First-principles data

We ran r2SCAN+SOC on the neutral Al self-interstitial in rhombohedral In3AlP4 (No. 166) (32 atoms per supercell, pure elements as reference) (remark: doubtful: it includes the strain energy of another functional's geometry) and found that its E_f is -0.15 eV. When a neutral Pd-on-Sn antisite in Pd2AuSn (P4/mmm) (32-atom cell) is calculated with r2SCAN, the mean outward NN displacement Δr around the defect is -0.012 Å and the maximum change in position of a host atom is 0.080 Å. We ran r2SCAN on cubic FrRbMnF6 (No. 216) and found that its lattice constant a is 8.880 Å. When a (11-20) film of MgZn2P2 (about 8 Å thick (on the ordered crystal's own axes)) is calculated with HISS+SOC, the CBM depth below vacuum is 3.26 eV.